Relaxed structures from a DFT study of these cases:
- S on As's site with added H near the interface of Al2O3 on As-terminated In0.5Ga0.5As(001)
- S on As's site near the interface of Al2O3 on As-terminated In0.5Ga0.5As(001)

They can include metastable forms and reference structures, such as a clean host or a free molecule. Learned potentials proposed many of the starting structures, and made any amorphous part.

A periodic cell (Al58As55Ga24H5In24O81S, charge +2), relaxed in r2SCAN:
248
Lattice="11.849 0 0 0 11.7451 0 -0.5169 -0.4714 31.2563" pbc="T T T"
As 0.916 0.719 0.232
As 4.143 4.715 0.229
As 7.963 2.067 0.266
As 8.12 7.741 0.267
As 10.652 4.841 0.418
H 5.253 5.736 0.425
As 0.676 6.503 0.518
As 3.467 9.345 0.647
As 9.605 9.7 0.647
In 5.799 8.724 1.547
In 11.808 2.753 1.557
Ga 2.649 11.464 1.601
In 5.726 2.936 1.686
Ga 8.528 0.003 1.75
Ga 2.626 5.718 1.917
Ga 9.008 5.942 1.868
In 11.696 8.615 1.886
As 4.106 1.303 3.007
As 10.091 1.388 3.111
As 7.392 4.415 3.111
As 4.191 7.198 3.184
As 7.256 10.171 3.21
As 1.419 4.109 3.298
As 1.4 10.133 3.306
As 10.139 7.292 3.518
Ga 8.695 2.832 4.561
In 5.658 11.666 4.623
Ga 2.854 2.721 4.661
In 5.722 5.72 4.674
Ga 2.814 8.642 4.665
In 11.593 11.622 4.654
In 11.725 5.645 4.759
Ga 8.655 8.758 4.755
As 1.431 1.29 6.118
As 7.329 1.359 6.068
As 4.177 4.205 6.147
As 10.025 4.234 6.146
As 4.129 10.16 6.135
As 1.46 7.185 6.156
As 7.287 7.233 6.15
As 10.044 10.185 6.193
Ga 8.675 -0.086 7.574
In 5.767 2.768 7.612
In 11.677 2.775 7.556
Ga 2.809 5.703 7.564
Ga 8.679 5.763 7.564
In 5.72 8.711 7.616
In 11.675 8.663 7.585
Ga 2.763 11.586 7.606
As 10.069 1.329 9.043
As 1.423 4.262 9.023
As 4.131 7.188 9.045
As 4.15 1.308 9.084
As 7.333 4.294 9.062
As 10.039 7.216 9.058
As 1.411 10.126 9.088
As 7.336 10.186 9.071
Ga 8.729 2.827 10.448
In 11.656 -0.134 10.517
Ga 2.769 2.801 10.481
In 11.649 5.715 10.456
In 5.718 5.75 10.511
Ga 2.773 8.623 10.51
Ga 8.698 8.72 10.52
In 5.754 -0.134 10.571
As 1.397 1.38 11.961
As 7.407 1.409 11.993
As 10.136 4.173 11.967
As 4.094 4.301 12
As 1.348 7.17 11.958
As 7.303 7.221 11.99
As 4.188 10.05 11.973
As 10.064 10.178 12.024
Ga 8.83 5.772 13.226
Ga 2.788 -0.162 13.268
In 5.646 2.727 13.358
Ga 2.619 5.676 13.443
In -0.205 8.649 13.446
Ga 8.761 -0.027 13.479
In -0.142 2.779 13.568
In 5.782 8.676 13.573
As 4.115 1.239 14.804
As 3.927 7.204 14.829
As 1.371 10.272 14.758
S 7.632 4.173 14.875
As 9.973 7.125 14.862
As 7.408 10.291 14.907
As 10.157 1.332 15.132
As 1.371 4.257 15.111
H 7.099 5.146 15.645
Ga 2.808 8.947 16.22
Ga 8.793 8.785 16.276
In 5.628 -0.178 16.387
Ga 2.736 2.546 16.381
In 11.553 5.798 16.472
In -0.095 -0.251 16.602
Ga 8.883 2.823 16.644
In 4.922 6.014 16.875
As 0.752 7.995 17.484
As 6.526 7.997 17.516
As 2.123 0.567 17.732
As 4.551 3.598 17.663
H 8.354 0.348 17.814
As 7.273 1.419 17.838
As 4.605 9.638 17.844
As 10.618 9.454 17.913
As 10.016 4.545 18.246
H 1.082 7.709 18.935
Al 3.039 3.946 19.436
O 9.641 -0.224 19.731
O 1.433 4.667 19.74
O 6.874 5.912 19.814
O 0.016 1.973 19.932
Al -0.132 3.754 19.879
Al 6.918 7.866 19.919
Al 1.585 1.05 20.032
Al 8.622 5.724 19.992
O 6.96 9.646 20.17
O 4.57 0.331 20.33
Al 7.465 1.784 20.312
O 8.779 7.498 20.39
Al 10.428 1.069 20.508
O 2.793 2.445 20.464
O 9.157 2.362 20.519
O 3.838 5.169 20.54
Al 8.373 10.684 20.512
O 6.036 2.793 20.736
Al 5.687 10.84 20.713
Al 4.463 1.918 20.851
Al 5.48 5.767 20.886
O 7.18 0.175 21.005
Al 2.147 5.846 21.037
O 5.463 7.538 21.088
O 1.157 -0.115 21.246
O 2.656 7.522 21.402
O 11.163 3.885 21.592
O 8.741 4.973 21.609
O 0.402 6.4 21.585
Al 9.867 8.248 21.661
O -0.283 8.902 21.829
O 9.155 9.875 21.872
Al 9.351 3.342 22.028
Al 4.15 8.331 22.034
O 4.769 10.04 22.055
O 10.526 0.775 22.282
O 6.236 5.145 22.406
Al 1.102 7.867 22.382
Al 0.676 10.418 22.358
O 4.345 2.684 22.525
Al 6.146 3.35 22.482
O 1.999 4.79 22.512
O 7.778 2.556 22.603
Al 0.189 5.018 22.641
Al 7.924 5.914 22.941
Al 2.723 3.29 22.958
O 9.303 7.17 22.986
O 1.964 9.409 23.02
Al 9.744 10.838 23.234
Al 11.414 1.864 23.373
O 1.247 2.455 23.381
Al 4.802 10.983 23.618
O 5.891 0.771 23.718
O 10.097 3.025 23.685
O 4.116 7.717 23.729
O 11.429 10.736 23.807
O 8.485 0.036 24.004
Al 7.481 1.49 24.006
O 1.242 7.314 24.083
O 3.547 0.519 24.158
O 7.104 7.09 24.215
O 6.114 3.159 24.313
O -0.392 5.182 24.329
O 8.306 4.859 24.394
O 6.156 10.045 24.404
Al 4.652 1.932 24.488
O 9.076 9.456 24.524
Al 8.826 7.731 24.625
Al 2.593 8.576 24.575
O 3.251 3.318 24.705
Al 5.413 7.192 24.799
Al 9.961 4.32 24.927
O 3.783 9.965 24.868
O -0.056 1.386 25.047
Al 7.743 10.471 24.991
Al 6.689 4.613 25.144
Al 1.491 2.362 25.297
O 5.139 5.489 25.296
Al 0.818 6.118 25.331
Al -0.138 -0.315 25.411
Al 3.03 -0.31 25.707
O 7.904 1.662 25.805
Al 3.631 4.64 25.881
O 9.589 6.959 25.949
O 1.362 10.725 25.934
O 2.469 5.891 25.952
Al 5.347 9.85 26.022
O 2.467 1.286 26.326
O 4.962 1.955 26.292
O 0.961 3.662 26.299
O 5.352 8.091 26.331
O 2.245 8.424 26.33
O 10.303 0.007 26.486
O 9.86 3.456 26.46
Al 9.542 1.656 26.604
O 7.141 10.254 26.622
Al 6.577 2.304 26.801
O 6.826 4.069 26.782
O 0.298 6.713 26.917
O 4.432 11.104 26.903
Al 10.58 7.545 27.261
O 11.153 9.241 27.269
Al 1.145 9.54 27.352
O 3.531 3.847 27.494
Al 2.146 6.969 27.499
Al 3.51 2.027 27.581
Al 1.104 3.646 28.031
Al 10.636 10.81 28.007
Al 5.219 7.606 28.064
Al 9.702 3.692 28.319
O 3.847 6.509 28.251
Al 7.714 9.997 28.287
O 9.396 1.913 28.375
Al 6.767 4.832 28.377
O 6.602 6.569 28.44
O 8.438 8.44 28.362
O 0.479 11.121 28.374
O 6.92 1.999 28.461
O 1.87 2.123 28.657
O 11.355 4.09 28.725
O 1.687 5.293 28.724
O 1.78 8.433 28.673
Al 4.767 11.202 28.674
O 8.476 4.897 28.779
O 4.712 9.143 28.798
O 9.069 11.094 28.754
O 4.473 1.322 28.931
O 10.351 6.743 28.851
Al 3.631 4.886 29.014
O 6.564 11.147 29.04
Al 8.454 6.843 29.112
Al 8.021 0.784 29.235
O 2.985 11.026 29.2
O 5.442 4.082 29.25
Al 1.56 0.443 29.368
Al -0.084 5.725 29.377
Al 3.065 9.263 29.596
Al 5.688 2.34 29.732
H 9.517 9.426 30.476

A periodic cell (Al58As55Ga24H5In24O81S, charge +2), relaxed in r2SCAN:
248
Lattice="11.849 0 0 0 11.7451 0 -0.5169 -0.4714 31.2563" pbc="T T T"
As 0.917 0.703 0.236
As 4.14 4.694 0.231
As 7.962 2.055 0.275
As 8.12 7.724 0.273
As 10.645 4.815 0.423
H 5.25 5.714 0.435
As 0.669 6.479 0.524
As 3.466 9.325 0.651
As 9.604 9.682 0.654
In 11.803 2.731 1.566
In 5.796 8.703 1.555
Ga 2.646 11.442 1.608
In 5.723 2.915 1.696
Ga 8.525 -0.017 1.76
Ga 2.622 5.694 1.921
Ga 9.003 5.919 1.874
In 11.693 8.593 1.894
As 4.103 1.279 3.015
As 10.088 1.364 3.12
As 7.387 4.392 3.124
As 4.187 7.174 3.189
As 7.255 10.147 3.218
As 1.417 4.085 3.305
As 1.398 10.109 3.314
As 10.138 7.266 3.524
Ga 8.692 2.806 4.573
In 5.655 11.641 4.632
Ga 2.85 2.695 4.67
In 5.71 5.694 4.687
Ga 2.811 8.615 4.673
In 11.588 11.595 4.663
In 11.719 5.618 4.768
Ga 8.654 8.73 4.763
As 1.427 1.263 6.124
As 7.327 1.331 6.078
As 4.127 10.131 6.142
As 4.166 4.177 6.162
As 10.025 4.205 6.159
As 1.456 7.157 6.164
As 7.288 7.201 6.156
As 10.042 10.156 6.203
Ga 8.674 -0.114 7.587
In 5.766 2.743 7.621
In 11.682 2.748 7.573
Ga 2.791 5.671 7.583
Ga 8.671 5.726 7.577
In 11.673 8.633 7.595
In 5.727 8.684 7.618
Ga 2.761 11.559 7.61
As 4.143 7.149 9.037
As 4.144 1.282 9.086
As 10.07 1.302 9.055
As 1.408 4.236 9.061
As 7.334 4.255 9.081
As 10.033 7.185 9.063
As 1.412 10.098 9.094
As 7.332 10.16 9.083
In 11.659 -0.158 10.528
Ga 2.778 2.77 10.501
Ga 8.729 2.784 10.478
In 5.702 5.702 10.525
In 11.595 5.667 10.494
Ga 2.792 8.59 10.489
Ga 8.694 8.682 10.524
In 5.752 -0.146 10.575
As 1.383 7.111 11.916
As 1.395 1.359 11.976
As 7.385 1.383 12.014
As 4.13 4.225 12.036
As 10.064 4.156 12.033
As 7.296 7.179 11.988
As 4.189 10.027 11.962
As 10.056 10.149 12.025
Ga 2.816 -0.174 13.26
Ga 8.654 5.667 13.343
Ga 2.643 5.627 13.422
In -0.148 8.615 13.36
Ga 8.762 -0.035 13.48
In 5.777 2.795 13.493
In 5.767 8.626 13.537
In -0.151 2.771 13.572
As 1.37 10.255 14.72
As 4.192 1.185 14.787
As 10.082 7.014 14.774
As 3.955 7.139 14.817
As 7.43 10.213 14.922
As 10.093 1.379 15.129
As 1.414 4.2 15.123
S 7.327 4.382 15.052
Ga 9.235 8.917 15.97
Ga 2.765 8.876 16.165
In 5.645 -0.243 16.439
Ga 2.804 2.46 16.368
In -0.074 -0.183 16.541
Ga 8.693 2.941 16.519
In 5.26 5.644 16.484
In -0.264 5.729 16.498
H 7.097 8.42 16.757
As 0.754 7.964 17.458
As 2.125 0.521 17.739
As 4.576 3.474 17.696
As 6.041 7.885 17.717
H 8.45 0.41 17.765
As 7.293 1.395 17.822
As 10.677 9.478 17.843
As 4.348 9.7 17.878
As 9.981 4.53 18.242
H 1.104 7.752 18.916
Al 3.038 3.963 19.409
O 9.664 -0.238 19.734
O 1.428 4.677 19.729
O 6.889 5.934 19.841
O 0.02 1.975 19.923
Al -0.14 3.757 19.866
Al 1.589 1.055 20.029
Al 8.639 5.735 19.996
Al 6.925 7.876 19.988
O 6.959 9.662 20.159
O 4.592 0.346 20.324
Al 7.472 1.786 20.288
O 2.794 2.455 20.444
O 8.783 7.522 20.392
Al 10.435 1.069 20.506
O 9.16 2.357 20.523
O 3.841 5.181 20.52
Al 8.384 10.691 20.513
O 6.057 2.801 20.733
Al 5.703 10.864 20.741
Al 4.471 1.942 20.821
Al 5.481 5.77 20.895
O 7.199 0.185 21.013
Al 2.149 5.851 21.03
O 5.471 7.542 21.129
O 1.164 -0.106 21.251
O 2.659 7.525 21.405
O 11.167 3.885 21.585
O 8.751 4.981 21.615
O 0.405 6.404 21.588
Al 9.872 8.255 21.678
O -0.278 8.908 21.828
O 9.153 9.88 21.878
Al 9.355 3.344 22.029
Al 4.143 8.343 22.05
O 4.776 10.051 22.063
O 10.533 0.773 22.282
O 6.239 5.143 22.411
Al 1.106 7.868 22.384
Al 0.684 10.424 22.361
O 4.351 2.692 22.508
Al 6.154 3.347 22.483
O 2.006 4.793 22.503
O 7.789 2.567 22.62
Al 0.195 5.015 22.637
Al 7.926 5.91 22.949
Al 2.732 3.294 22.953
O 9.302 7.173 22.991
O 1.974 9.412 23.017
Al 9.75 10.849 23.235
Al 11.424 1.865 23.37
O 1.253 2.463 23.378
Al 4.807 10.991 23.63
O 5.895 0.777 23.718
O 10.109 3.027 23.684
O 4.115 7.721 23.741
O 11.435 10.735 23.809
O 8.491 0.041 24.011
Al 7.486 1.494 24.013
O 1.243 7.323 24.087
O 3.552 0.525 24.165
O 7.105 7.091 24.22
O 6.112 3.161 24.316
O -0.386 5.184 24.327
O 8.311 4.859 24.402
O 6.161 10.053 24.411
Al 4.656 1.936 24.494
O 9.08 9.458 24.527
Al 8.826 7.734 24.632
Al 2.595 8.581 24.583
O 3.259 3.319 24.702
Al 5.415 7.193 24.806
Al 9.969 4.318 24.929
O 3.787 9.97 24.874
O -0.043 1.383 25.041
Al 7.75 10.474 24.998
Al 6.691 4.611 25.15
Al 1.499 2.364 25.295
O 5.142 5.489 25.301
Al 0.821 6.122 25.332
Al -0.132 -0.315 25.414
Al 3.035 -0.307 25.714
O 7.904 1.662 25.813
Al 3.633 4.641 25.884
O 1.367 10.725 25.937
O 2.472 5.893 25.952
O 9.592 6.963 25.954
Al 5.353 9.852 26.03
O 2.471 1.289 26.331
O 4.965 1.956 26.298
O 0.968 3.661 26.299
O 5.357 8.093 26.336
O 2.25 8.426 26.337
O 10.31 0.012 26.49
O 9.866 3.454 26.463
Al 9.542 1.657 26.612
O 7.147 10.253 26.628
Al 6.579 2.303 26.812
O 6.828 4.068 26.788
O 0.301 6.715 26.918
O 4.436 11.105 26.91
Al 10.584 7.546 27.267
O 11.157 9.243 27.274
Al 1.149 9.541 27.358
O 3.532 3.848 27.497
Al 2.148 6.968 27.504
Al 3.513 2.027 27.588
Al 1.109 3.646 28.033
Al 10.641 10.812 28.012
Al 5.223 7.606 28.069
Al 9.706 3.692 28.326
O 3.851 6.508 28.254
Al 7.72 9.996 28.294
O 9.398 1.913 28.381
Al 6.771 4.833 28.382
O 6.606 6.569 28.443
O 8.443 8.44 28.37
O 0.486 11.123 28.377
O 6.923 2.001 28.472
O 1.873 2.123 28.662
O 11.36 4.09 28.726
O 1.69 5.295 28.725
O 1.782 8.432 28.678
Al 4.771 11.201 28.682
O 8.48 4.898 28.782
O 4.716 9.143 28.803
O 9.074 11.095 28.758
O 4.477 1.322 28.937
O 10.356 6.742 28.856
Al 3.635 4.885 29.018
O 6.568 11.146 29.045
Al 8.458 6.841 29.118
Al 8.024 0.783 29.244
O 2.99 11.025 29.208
O 5.444 4.083 29.255
Al 1.564 0.442 29.376
Al -0.079 5.723 29.381
Al 3.069 9.26 29.603
Al 5.689 2.341 29.742
H 9.517 9.411 30.483

A periodic cell (Al58As55Ga24H5In24O81S, charge +2), relaxed in r2SCAN:
248
Lattice="11.849 0 0 0 11.7451 0 -0.5169 -0.4714 31.2563" pbc="T T T"
As 7.946 2.079 0.234
As 4.109 4.72 0.186
As 0.583 6.527 0.233
As 8.269 7.807 0.194
As 0.911 0.72 0.268
As 10.602 4.828 0.307
H 5.194 5.763 0.402
As 9.693 9.801 0.615
As 3.713 9.509 0.946
In 6.182 8.9 1.414
In 11.797 2.823 1.545
In 5.668 2.978 1.607
Ga 8.559 0.092 1.743
Ga 2.437 5.772 1.677
Ga 9.053 5.957 1.828
In 11.72 8.575 1.794
Ga 2.526 11.63 1.853
As 3.84 7.613 2.669
As 7.332 4.505 2.985
As 4.098 1.415 3.051
As 10.045 1.532 3.091
As 1.384 4.241 3.242
As 1.215 10.209 3.327
As 7.323 10.309 3.256
As 10.128 7.354 3.467
Ga 2.808 2.871 4.642
Ga 8.618 2.958 4.554
In 5.82 5.854 4.635
Ga 2.678 8.784 4.641
In 5.621 -0.004 4.659
In 11.49 0.051 4.697
In 11.674 5.717 4.766
Ga 8.706 8.859 4.761
As 7.265 1.493 6.039
As 4.115 4.436 6.043
As 1.391 1.433 6.088
As 9.945 4.331 6.123
As 1.399 7.287 6.119
As 7.258 7.404 6.132
As 4.055 10.233 6.093
As 10.011 10.305 6.219
Ga 2.707 -0.049 7.59
Ga 8.601 0.047 7.584
In 5.7 2.942 7.579
In 11.587 2.867 7.569
Ga 2.724 5.845 7.589
Ga 8.611 5.849 7.59
In 5.634 8.822 7.645
In 11.638 8.762 7.614
As 4.074 1.45 9.017
As 1.289 4.399 8.992
As 4.061 7.288 9.05
As 9.972 7.322 9.037
As 7.247 10.34 9.031
As 10.001 1.424 9.057
As 7.257 4.405 9.073
As 1.357 10.249 9.073
Ga 2.635 2.909 10.431
Ga 8.65 2.913 10.501
In 11.506 5.794 10.544
Ga 2.689 8.729 10.53
Ga 8.617 8.865 10.479
In 11.586 -0.052 10.56
In 5.674 0.014 10.582
In 5.619 5.841 10.572
As 3.952 4.332 11.922
As 7.226 7.413 11.887
As 4.104 10.172 11.946
As 1.311 1.49 11.953
As 7.324 1.498 12.02
As 1.264 7.266 11.962
As 10 10.236 12.025
As 9.957 4.29 12.059
Ga 2.712 -0.061 13.283
Ga 8.48 5.857 13.301
In 5.598 2.919 13.381
Ga 2.565 5.748 13.435
Ga 8.706 0.035 13.509
In 11.535 8.682 13.519
In 11.597 2.851 13.61
In 5.666 8.738 13.554
S 6.685 4.907 14.438
As 4.092 1.315 14.778
As 1.354 10.297 14.77
As 9.844 7.115 14.883
As 3.877 7.241 14.855
As 7.345 10.315 14.88
As 1.324 4.314 15.112
As 10.144 1.312 15.154
H 8.389 4.073 15.899
Ga 2.768 8.932 16.249
Ga 8.713 8.808 16.298
In 5.579 -0.147 16.381
Ga 2.739 2.604 16.395
In 5.344 5.831 16.483
In 11.439 5.779 16.51
In -0.098 -0.23 16.611
Ga 8.901 2.852 16.666
As 0.692 7.994 17.459
As 6.548 7.97 17.507
As 4.58 3.588 17.669
H 8.353 0.191 17.781
As 2.121 0.626 17.754
As 7.351 1.33 17.796
As 4.631 9.616 17.846
As 10.586 9.483 17.896
As 10.101 4.453 18.382
H 1.031 7.714 18.909
Al 3.083 3.939 19.453
O 9.636 -0.259 19.771
O 1.482 4.638 19.828
O 6.926 5.863 19.852
Al 6.948 7.799 19.912
O 0.054 1.933 20.028
Al -0.08 3.726 19.968
Al 8.686 5.668 20.01
Al 1.626 1.02 20.085
Al 7.496 1.7 20.22
O 6.969 9.574 20.19
O 4.54 0.287 20.35
O 8.813 7.452 20.405
Al 10.441 1.032 20.517
Al 8.365 10.629 20.523
O 9.165 2.302 20.569
O 2.822 2.46 20.616
O 3.881 5.117 20.614
O 6.108 2.739 20.742
Al 5.663 10.771 20.658
Al 4.527 1.885 20.833
Al 5.526 5.709 20.909
O 7.158 0.121 20.987
Al 2.184 5.792 21.109
O 5.491 7.475 21.125
O 1.214 -0.167 21.291
O 2.66 7.471 21.474
O 8.786 4.915 21.644
O 11.22 3.786 21.708
O 0.423 6.326 21.691
Al 9.882 8.207 21.667
O -0.261 8.845 21.852
O 9.167 9.834 21.892
Al 9.371 3.282 22.066
Al 4.175 8.264 22.056
O 4.769 9.981 22.052
O 10.549 0.703 22.301
O 6.277 5.082 22.446
Al 0.709 10.354 22.371
Al 6.206 3.281 22.494
Al 1.098 7.804 22.454
O 4.439 2.583 22.554
O 2.059 4.743 22.591
O 7.82 2.514 22.68
Al 0.251 4.937 22.735
Al 2.768 3.178 22.825
Al 7.957 5.849 22.95
O 9.304 7.124 22.994
O 1.969 9.348 23.084
Al 9.798 10.85 23.19
Al 11.461 1.832 23.341
O 1.297 2.388 23.342
Al 4.824 10.914 23.607
O 10.117 2.94 23.741
O 5.935 0.678 23.777
O 4.118 7.67 23.774
O 11.451 10.659 23.822
O 8.515 -0.037 24.014
Al 7.522 1.419 24.026
O 3.571 0.438 24.171
O 1.195 7.299 24.198
O 7.122 7.007 24.282
O 6.132 3.097 24.355
O 8.334 4.81 24.425
O -0.365 5.113 24.42
O 6.156 9.933 24.399
Al 4.678 1.864 24.465
Al 8.856 7.667 24.628
Al 2.595 8.523 24.62
O 9.097 9.382 24.577
O 3.267 3.222 24.675
Al 5.426 7.149 24.827
Al 9.973 4.245 24.949
O 3.801 9.902 24.913
Al 7.749 10.389 24.949
O 0.024 1.314 25.003
Al 6.686 4.588 25.124
Al 1.567 2.294 25.25
O 5.118 5.444 25.309
Al -0.085 -0.368 25.396
Al 0.761 6.105 25.449
Al 3.046 -0.382 25.723
O 7.965 1.605 25.815
Al 3.604 4.564 25.834
O 9.696 6.916 25.924
O 2.437 5.82 26.002
Al 5.356 9.803 26.028
O 1.383 10.637 25.978
O 2.491 1.203 26.341
O 4.997 1.818 26.286
O 1.023 3.539 26.322
O 5.373 8.05 26.382
O 2.265 8.341 26.405
O 10.416 0.007 26.537
O 9.882 3.409 26.498
Al 9.587 1.62 26.619
O 7.145 10.248 26.603
Al 6.606 2.251 26.746
O 6.822 4.022 26.769
O 4.391 10.959 27.008
O 0.287 6.618 27.164
Al 10.38 7.655 27.339
O 11.204 9.228 27.347
Al 1.193 9.466 27.415
Al 3.576 1.934 27.548
O 3.612 3.752 27.451
Al 2.24 6.887 27.54
Al 1.148 3.52 28.045
Al 10.742 10.828 28.045
Al 5.249 7.544 28.094
O 8.573 8.368 28.172
Al 7.796 9.947 28.217
Al 9.732 3.646 28.348
O 3.909 6.426 28.272
O 6.944 1.9 28.409
O 9.437 1.86 28.411
Al 6.778 4.767 28.358
O 6.649 6.524 28.454
O 0.601 11.046 28.463
O 1.945 2.032 28.704
O -0.451 4.07 28.674
O 1.791 5.168 28.688
O 9.128 11.041 28.742
O 8.475 4.833 28.774
O 10.272 6.697 28.841
O 1.848 8.347 28.77
Al 4.809 11.095 28.753
O 4.501 1.22 28.937
Al 3.665 4.776 28.968
Al -0.011 5.799 28.959
O 4.744 9.008 28.961
Al 8.451 6.777 29.054
O 6.623 11.021 29.064
Al 8.068 0.733 29.214
O 5.474 4.003 29.251
Al 1.666 0.376 29.459
O 3.087 10.903 29.482
Al 5.731 2.256 29.678
Al 3.113 9.118 29.73
H 9.58 9.537 30.44

A periodic cell (Al58As55Ga24H5In24O81S, charge +1, net moment 1 μB), relaxed in r2SCAN:
248
Lattice="11.849 0 0 0 11.7451 0 -0.5169 -0.4714 31.2563" pbc="T T T"
As 0.929 0.713 0.241
As 4.144 4.698 0.223
As 7.962 2.064 0.264
As 8.126 7.728 0.274
As 10.651 4.816 0.42
H 5.253 5.72 0.423
As 0.674 6.483 0.519
As 3.475 9.333 0.649
As 9.611 9.687 0.655
In 11.811 2.737 1.576
In 5.802 8.707 1.566
Ga 2.656 11.448 1.615
In 5.732 2.922 1.699
Ga 8.534 -0.011 1.761
Ga 2.63 5.698 1.921
Ga 9.013 5.921 1.876
In 11.701 8.595 1.899
As 4.116 1.283 3.021
As 10.097 1.366 3.125
As 7.397 4.397 3.129
As 4.196 7.175 3.194
As 7.267 10.153 3.224
As 1.429 4.092 3.311
As 1.407 10.113 3.319
As 10.149 7.266 3.527
Ga 8.703 2.809 4.586
In 5.669 11.646 4.646
Ga 2.862 2.7 4.682
In 5.723 5.699 4.7
Ga 2.822 8.619 4.684
In 11.598 11.598 4.678
In 11.733 5.623 4.783
Ga 8.668 8.73 4.775
As 1.44 1.267 6.134
As 7.34 1.333 6.091
As 4.183 4.177 6.173
As 10.04 4.205 6.168
As 1.472 7.16 6.176
As 7.304 7.204 6.167
As 4.142 10.133 6.15
As 10.056 10.154 6.216
In 5.782 2.745 7.646
In 11.695 2.75 7.594
Ga 2.811 5.675 7.602
Ga 8.686 5.724 7.598
In 11.689 8.632 7.621
In 5.745 8.69 7.637
Ga 2.775 11.561 7.627
Ga 8.686 11.627 7.607
As 4.163 1.276 9.102
As 10.083 1.3 9.067
As 1.425 4.239 9.073
As 7.353 4.254 9.103
As 4.171 7.149 9.051
As 10.049 7.179 9.081
As 1.432 10.098 9.111
As 7.347 10.16 9.106
Ga 2.798 2.771 10.518
Ga 8.743 2.773 10.511
In 11.615 5.665 10.524
Ga 2.822 8.59 10.513
In 11.666 11.58 10.549
In 5.767 -0.148 10.614
In 5.733 5.714 10.56
Ga 8.708 8.674 10.557
As 1.405 7.122 11.926
As 1.41 1.355 11.98
As 4.153 4.226 12.045
As 7.327 7.175 12.031
As 4.22 10.011 11.998
As 10.064 10.146 12.042
As 7.405 1.371 12.051
As 10.085 4.147 12.05
Ga 2.833 -0.173 13.273
Ga 2.666 5.633 13.43
Ga 8.707 5.667 13.397
In -0.13 8.627 13.381
Ga 8.744 -0.086 13.541
In 5.808 2.813 13.525
In -0.143 2.745 13.595
In 5.824 8.64 13.611
As 1.378 10.272 14.735
As 4.203 1.198 14.791
As 10.145 7.041 14.775
As 3.976 7.136 14.825
As 7.497 10.16 15.015
As 1.438 4.189 15.115
S 7.346 4.396 15.067
As 10.108 1.353 15.152
Ga 2.775 8.871 16.157
Ga 9.09 8.656 16.259
Ga 2.804 2.46 16.373
In 5.661 11.47 16.402
Ga 8.706 2.948 16.501
In -0.236 5.724 16.48
In -0.087 -0.238 16.595
In 5.208 5.714 16.611
H 7.88 7.882 17.069
As 0.821 7.928 17.47
H 8.443 0.42 17.749
As 4.567 3.467 17.719
As 6.03 7.948 17.713
As 2.113 0.548 17.754
As 7.286 1.405 17.787
As 10.767 9.429 17.928
As 4.329 9.73 17.874
As 9.984 4.545 18.23
H 1.256 7.688 18.902
Al 3.019 3.961 19.418
O 9.631 -0.229 19.722
O 1.414 4.679 19.734
O 6.876 5.928 19.833
O 0.002 1.978 19.935
Al -0.159 3.761 19.856
Al 1.578 1.066 20.044
Al 8.627 5.748 19.977
Al 6.877 7.879 19.967
Al 7.46 1.784 20.232
O 6.934 9.665 20.172
O 4.561 0.361 20.335
O 8.756 7.53 20.387
Al 10.412 1.071 20.494
O 9.14 2.359 20.52
O 2.77 2.478 20.512
O 3.826 5.181 20.531
Al 8.357 10.694 20.504
O 6.065 2.807 20.729
Al 5.675 10.87 20.72
Al 4.472 1.963 20.809
Al 5.471 5.77 20.887
O 7.174 0.198 20.991
Al 2.136 5.858 21.028
O 5.468 7.533 21.163
O 1.154 -0.095 21.267
O 2.646 7.531 21.413
O 11.154 3.888 21.581
O 8.745 4.988 21.601
O 0.392 6.41 21.59
Al 9.852 8.266 21.657
O -0.295 8.914 21.836
O 9.137 9.892 21.871
Al 9.342 3.35 22.018
Al 4.135 8.343 22.05
O 4.755 10.056 22.056
O 10.513 0.768 22.275
O 6.236 5.144 22.409
Al 1.09 7.873 22.386
Al 0.67 10.426 22.361
O 4.366 2.693 22.511
Al 6.162 3.349 22.477
O 1.994 4.797 22.503
O 7.791 2.579 22.64
Al 0.185 5.016 22.63
Al 2.722 3.28 22.896
Al 7.919 5.918 22.93
O 9.289 7.183 22.981
O 1.957 9.418 23.024
Al 9.742 10.864 23.219
Al 11.417 1.864 23.351
O 1.246 2.458 23.355
Al 4.797 10.997 23.618
O 5.891 0.777 23.728
O 10.107 3.027 23.675
O 4.099 7.73 23.746
O 11.421 10.743 23.81
O 8.483 0.043 24.012
Al 7.481 1.498 24.013
O 1.23 7.329 24.091
O 3.542 0.533 24.154
O 7.096 7.087 24.225
O 6.106 3.169 24.318
O -0.396 5.188 24.322
O 8.311 4.869 24.391
O 6.148 10.049 24.401
Al 4.647 1.949 24.475
O 9.069 9.459 24.523
Al 8.819 7.736 24.623
Al 2.583 8.588 24.579
O 3.239 3.323 24.676
Al 5.404 7.199 24.801
Al 9.962 4.316 24.914
O 3.775 9.98 24.871
O -0.046 1.394 25.028
Al 7.738 10.472 24.985
Al 6.685 4.63 25.131
Al 1.5 2.378 25.268
O 5.128 5.496 25.293
Al 0.813 6.121 25.327
Al -0.137 -0.3 25.406
Al 3.026 -0.295 25.703
O 7.899 1.67 25.811
Al 3.618 4.641 25.86
O 2.466 5.901 25.949
O 1.358 10.736 25.938
O 9.584 6.975 25.954
Al 5.34 9.86 26.02
O 2.461 1.301 26.319
O 4.953 1.97 26.288
O 0.964 3.671 26.283
O 5.346 8.101 26.332
O 2.243 8.437 26.335
O 10.311 0.026 26.489
O 9.861 3.461 26.454
Al 9.536 1.666 26.605
O 7.135 10.261 26.619
Al 6.569 2.322 26.794
O 6.825 4.087 26.773
O 0.296 6.719 26.916
O 4.427 11.116 26.903
Al 10.581 7.553 27.26
O 11.151 9.25 27.275
Al 1.143 9.552 27.356
O 3.521 3.857 27.482
Al 2.144 6.978 27.496
Al 3.506 2.036 27.573
Al 1.105 3.654 28.017
Al 10.635 10.822 28.006
Al 5.216 7.616 28.064
Al 9.699 3.703 28.314
O 3.844 6.519 28.253
Al 7.71 10.009 28.284
O 9.39 1.925 28.375
Al 6.765 4.844 28.369
O 6.6 6.58 28.44
O 8.431 8.452 28.373
O 0.478 11.131 28.38
O 6.912 2.014 28.456
O 1.865 2.131 28.652
O 11.355 4.099 28.713
O 1.685 5.299 28.719
O 1.778 8.442 28.676
O 9.065 11.107 28.748
Al 4.763 11.213 28.673
O 8.474 4.908 28.775
O 4.71 9.153 28.798
O 4.468 1.334 28.927
O 10.35 6.752 28.851
Al 3.628 4.893 29.006
O 6.56 11.16 29.035
Al 8.452 6.852 29.116
Al 8.015 0.797 29.231
O 5.437 4.094 29.24
O 2.984 11.034 29.204
Al 1.56 0.452 29.372
Al -0.083 5.73 29.374
Al 3.065 9.269 29.601
Al 5.682 2.352 29.731
H 9.524 9.416 30.484
